Calculated properties

According to r2SCAN on HSE06 geometries, V_O-Nb_Hf in monoclinic hafnia [No. 14] (charge -1, spin 1, on the O site with 4 Hf at a mean 2.20 Å, about C1 symmetry, nucleus: O with 3 Hf at 2.04 to 2.13 Å, 3.52 Å from the atom with the most spin) has a net spin on the atom (in its Voronoi cell) of 0.032 electrons.
At the hybrid DFT (HSE06) level, Sc_Si-F_C in 4H-silicon carbide [No. 186] (4H polytype, charge -1, spin 1/2, on the hexagonal site of Si and the quasi-cubic site of C, about Cs symmetry, nucleus: Sc with 1 F at 2.02 Å and 3 C at 2.13 to 2.17 Å, part of the defect and with the most spin) shows a net spin on the atom (in its Voronoi cell) of 0.212 electrons, a net s spin on the atom (in its PAW sphere) of 0.004 electrons, a net p spin on the atom (in its PAW sphere) of 0.028 electrons and a net d spin on the atom (in its PAW sphere) of 0.134 electrons.
According to DD-PBE0 on HSE06 geometries, Os_Zr in monoclinic zirconium dioxide (charge 0, spin 1, about C1 symmetry, nucleus: Zr with 7 O at 2.06 to 2.33 Å, 3.36 Å from the atom with the most spin) has a net spin on the atom (in its Voronoi cell) of 0.002 electrons.
At the DD-PBE0 on HSE06 geometries level, Te_Si-Se_Si in diamond cubic silicon [No. 227] (charge +1, spin 1/2, about C3v symmetry, nucleus: Te with 3 Si at 2.57 Å, part of the defect, 4.08 Å from the atom with the most spin) (remark: probably depends on the cell's size; sensitive to the k-mesh) shows a net spin on the atom (in its Voronoi cell) of 0.012 electrons.
According to PBEsol on HSE06 geometries, Tc_Sn in tetragonal rutile stannic oxide (charge 0, spin 3/2, about D2h symmetry, nucleus: Sn with 6 O at 2.06 to 2.07 Å, 3.19 Å from the atom with the most spin, mean of 2 alike) has a net spin on the atom (in its Voronoi cell) of 0.015 electrons.
At the hybrid DFT (HSE06) level, Hf on Ga's site in zinc-blende GaP [F-43m] (charge 0, spin 1/2, about D2 symmetry, nucleus: Ga with 4 P at 2.35 to 2.36 Å, 3.9 Å from the atom with the most spin, mean of 4 alike, the lower in isotropic coupling's size of 2 such) shows a net spin on the atom (in its Voronoi cell) of 0.004 electrons and a net s spin on the atom (in its PAW sphere) of 0.001 electrons.
According to r2SCAN on HSE06 geometries, Ge on C's site next to interstitial C in C [Fd-3m] (charge +1, spin 1/2, about C1 symmetry, nucleus: C with 4 C at 1.52 to 1.56 Å, 2.28 Å from the atom with the most spin) has a net spin on the atom (in its Voronoi cell) of 0.017 electrons.
At the DD-PBE0 on HSE06 geometries level, S on O's site next to interstitial O in α-quartz SiO2 [P3221] (charge +1, spin 1/2, about C1 symmetry, nucleus: Si with 4 O at 1.58 to 1.69 Å, 2.82 Å from the atom with the most spin) shows a net spin on the atom (in its Voronoi cell) of 0.001 electrons.
According to hybrid DFT (HSE06), Al on Ti's site next to interstitial H in rutile TiO2 [P42/mnm] (charge -1, spin 1/2, about C1 symmetry, nucleus: Al with 6 O at 1.87 to 1.97 Å, part of the defect, 3.49 Å from the atom with the most spin) has a net spin on the atom (in its Voronoi cell) of 0.000 electrons.
At the DD-PBE0 on HSE06 geometries level, Mn_Ga in zinc-blende gallium(III) arsenide [No. 216] (charge -1, spin 5/2, about Td symmetry, nucleus: Ga with 4 As at 2.44 to 2.46 Å, 8.03 Å from the atom with the most spin, mean of 12 alike) shows a net spin on the atom (in its Voronoi cell) of 0.002 electrons.
According to hybrid DFT (HSE06), Sb_Si-P_Ge in zinc-blende SiGe (an ordered alloy, charge +1, spin 1/2, about C3v symmetry, nucleus: Si with 4 Ge at 2.40 Å, 5.83 Å from the atom with the most spin, mean of 3 alike) has a net spin on the atom (in its Voronoi cell) of 0.013 electrons, a net s spin on the atom (in its PAW sphere) of 0.003 electrons and a net p spin on the atom (in its PAW sphere) of 0.004 electrons.
At the r2SCAN on HSE06 geometries level, La_Zr-Al_Hf in HZO [No. 7] (polar orthorhombic phase, Hf and Zr in alternate (001) planes, charge -1, spin 1/2, about C1 symmetry, nucleus: La with 8 O at 2.32 to 2.75 Å, part of the defect, 2.5 Å from the atom with the most spin) (remark: this charge is never the stable one) shows a net spin on the atom (in its Voronoi cell) of 0.013 electrons.
At the DD-PBE0 on HSE06 geometries level, P_Si-Al_Si in tetragonal hafnium orthosilicate [No. 141] (charge -1, spin 1/2, about C1 symmetry, nucleus: Hf with 8 O at 2.10 to 2.27 Å, 3.49 Å from the atom with the most spin) (remark: this charge is never the stable one) shows a net spin on the atom (in its Voronoi cell) of 0.007 electrons.
According to PBEsol on HSE06 geometries, Si_La in hexagonal lanthana [No. 164] (charge 0, spin 1/2, about Cs symmetry, nucleus: Si with 4 O at 1.65 to 1.68 Å, part of the defect, 3.95 Å from the atom with the most spin) (remark: this charge is never the stable one; probably depends on the cell's size) has a net spin on the atom (in its Voronoi cell) of 0.004 electrons.
According to DD-PBE0 on HSE06 geometries, Si_N-C_N in β-silicon nitride [No. 176] (charge -1, spin 1/2, on the N site with 3 Si at a mean 1.73 Å and the N site with 3 Si at a mean 1.73 Å, about C1 symmetry, nucleus: Si with 1 C at 1.95 Å and 3 Si at 2.11 to 2.19 Å, part of the defect, 2.11 Å from the atom with the most spin) (remark: this charge is never the stable one) has a net spin on the atom (in its Voronoi cell) of 0.179 electrons.
According to DD-PBE0 on HSE06 geometries, V_N-Be_Al in wurtzite aluminum nitride [No. 186] (charge -1, spin 1/2, about Cs symmetry, nucleus: Al with 3 N at 1.92 to 1.96 Å, 2.98 Å from the atom with the most spin, mean of 2 alike) has a net spin on the atom (in its Voronoi cell) of 0.157 electrons.
According to hybrid DFT (HSE06), S_Ge-C_Ge in diamond-cubic germanium (at the measured lattice, charge +1, spin 1/2, about C3v symmetry, nucleus: Ge with 4 Ge at 2.44 to 2.45 Å, 6.37 Å from the atom with the most spin, mean of 3 alike) has a net spin on the atom (in its Voronoi cell) of 0.005 electrons and a net p spin on the atom (in its PAW sphere) of 0.003 electrons.